DFT results

crystal, space group, system, functional, result
Ta3NbO10, Amm2, "-3.6% biaxial strain in the (001) plane, other dimensions held", DFT (PBEsol), elastic strain energy 28.67 meV per atom; average of the two in-plane principal stresses (tension taken as positive) -7.503 GPa
CuAgCl₂, #156, +1.2% biaxial strain in the (0001) plane, GFN1-xTB (tight binding), elastic strain energy 1.049 meV per atom; average of the two in-plane principal stresses (tension taken as positive) 0.598 GPa
beta-TaNO, #14, -1.2% uniaxial strain along [001], DFT (PBE), elastic strain energy 2.071 meV per atom; applied uniaxial stress (σ > 0 for tension) -4.838 GPa
Bi₂Ni, #12, -0.8% biaxial strain in the (001) plane, SevenNet-0 (machine-learned potential), elastic strain energy 0.507 meV per atom; average of the two in-plane principal stresses (tension taken as positive) -0.423 GPa